Compound, Theory, Remark, n-SBH [eV], p-SBH [eV]
hexagonal Ta2GaC(0001)/hexagonal CaIn2P2(0001), r2SCAN+rVV10 with HSE06 band edges, this method failed a lab check: a barrier's change between two metals on one substrate, 1.20, -0.0578